Calculated properties

At the r2SCAN level, Zr$_{3}$O$_{2}$ in Amm2 shows an average volume per atom of 15.1 Å3/atom.
At the r2SCAN+rVV10 level, GaSb2 in R-3m shows a mass density of 5.66 g/cm³, a formation energy with respect to competing phases of 220 meV atom⁻¹, a cohesive energy per atom of 2.79 eV/atom and a N(E$_{F}$) of 0.20 per eV per atom.
At the r2SCAN level, Mn5ZrO8 in C2221 shows an E$_{f}$ of -2.29 eV/atom.
At the r2SCAN level, K$_{4}$Ag$_{4}$BrF$_{15}$ in Cm shows a magnetization M of 0.00 μB/atom.
At the r2SCAN level, ZnGa$_{2}$O$_{2}$ in P6$_{3}$/mmc shows a mass density of 5.66 g/cm³, a formation energy with respect to competing phases of 360 meV atom⁻¹, a cohesive energy per atom of 3.62 eV/atom and a N(E$_{F}$) of 0.30 per eV per atom.
According to r2SCAN, WCoNi2 in Pmmn has an E$_{f}$ of -0.01 eV/atom.
At the r2SCAN+rVV10 level, Y$_{4}$TiF$_{16}$ in P-1 shows a bulk modulus B of 42 GPa.
According to r2SCAN, Co3C in Pnma (remark: not an altermagnet) has a degree of spin polarisation of a current flowing in the best direction of 0.00 %, a largest altermagnetic band splitting of 0.00 eV and an average altermagnetic spin splitting of 0.000 eV.
At the r2SCAN+rVV10 level, HfTiSe$_{3}$ in C2/m shows an E$_{f}$ of -1.41 eV/atom.
According to r2SCAN, Ca$_{3}$N$_{2}$ in I4/m has a magnetization M of 0.00 μB/atom.
According to r2SCAN, CuHf$_{2}$O$_{5}$ in P-1 has a mass density of 8.25 g/cm³, a formation energy with respect to competing phases of 208 meV atom⁻¹ and a cohesive energy per atom of 6.69 eV/atom.
At the r2SCAN+rVV10 level, MnCo$_{2}$As$_{2}$ in P2$_{1}$/m shows an average volume per atom of 13.6 Å3/atom.
According to r2SCAN, RuSi$_{3}$ in Cmce has a magnetization M of 0.00 μB/atom.
At the r2SCAN+rVV10 level, Gd2PdAuSe5 in P21/c (remark: the magnetic order is undecided) shows a magnetization M of 0.00 μB/atom.
According to r2SCAN, Y$_{2}$Mn$_{3}$Ga in R-3m has a magnetization M of 0.00 μB/atom.
At the r2SCAN+rVV10 level, Ag$_{3}$Sn$_{5}$Bi$_{2}$ in P4/mmm shows an average volume per atom of 25.5 Å3/atom.
According to r2SCAN, Ra$_{6}$Bi$_{2}$O$_{11}$ in I-4 has an average volume per atom of 20.1 Å3/atom.
According to r2SCAN, Lu$_{2}$Y$_{2}$FeCo$_{3}$C$_{4}$ in P-4m2 has a rigidity modulus of 68 GPa and a Young's modulus of elasticity of 175 GPa.
At the r2SCAN+rVV10 level, YRhOsS$_{5}$ in C2/m shows a theoretical E$_{g}$^dir of 0.59 eV.
At the r2SCAN level, Sr$_{2}$LaScO$_{5}$ in C2/m shows an E$_{f}$ of -3.39 eV/atom.
According to r2SCAN, CaF2 in C2/m has a mass density of 2.60 g/cm³, a formation energy with respect to competing phases of 97 meV atom⁻¹ and a cohesive energy per atom of 5.43 eV/atom. In experiments on CaF2 (CaF2 type, Fm-3m), the density is 3.18 g/cm³. In experiments on CaF2 (Fm-3m), the cohesive energy is 1548 kJ/mol (enthalpy of atomization).
According to HSE06, MgFe$_{3}$AlZrO$_{9}$ in P3c1 has a theoretical energy band gap of 2.99 eV.
At the r2SCAN level, KLaNiN2 in R-3m shows an average volume per atom of 22.0 Å3/atom.
According to r2SCAN+U, CrF$_{3}$ in R-3c has a bulk modulus B of 28 GPa.